Simulation summary

formula; symmetry; case; method; PBEsol work of adhesion W_ad of the interface with Mg(0001) [J/m^2]; ratio of work of adhesion to work of cohesion for the interface with Mg(0001) (DFT-PBEsol); interfacial energy γ_int against Mg(0001) from DFT-PBEsol [J/m^2]
Ca2NBr; #166; partner: Mg(0001); DFT (PBEsol); 0.08; 0.060; 1.05